Calculations on splitting of chemisorbed MoO<sub>2</sub>Cl into adsorbed MoOCl and an oxygen adatom on Si-terminated MoSi<sub>2</sub>(112) with the tetragonal structure with harmonic transition-state theory on r²SCAN+rVV10//rev-vdW-DF2 (remark: the same calculation in rev-vdW-DF2 missed its lab check on barriers; the saddle has no imaginary mode on a rigid slab) yield a lg(k<sub>rev</sub>/s⁻¹) at 300 °C, site-normalised, unit coverages of 2.3.

Calculations on the reaction MoI2* → MoI* + I* on Mo(110) with harmonic transition-state theory on RPBE//rev-vdW-DF2 yield a lg(k<sub>rev</sub>/s⁻¹) at 300 °C, site-normalised, unit coverages of 7.8.

With harmonic transition-state theory on RPBE//rev-vdW-DF2, we obtain for the reaction SiH3* → SiH2* + H* on Ru(10-11) a lg(k<sub>rev</sub>/s⁻¹) at 300 °C, site-normalised, unit coverages of 10.9.

With harmonic transition-state theory on RPBE//rev-vdW-DF2, we obtain for SiBr<sub>3</sub>Cl(ads) → SiBr<sub>2</sub>Cl(ads) + Br(ads) on C54-TiSi<sub>2</sub>(131) (Si/Ti termination, a < b < c) (remark: it probably has a faster way to split; no saddle, as the path falls straight to the products; a reactant or product has no intact minimum) a lg(k<sub>rev</sub>/s⁻¹) at 300 °C, site-normalised, unit coverages of -7.4.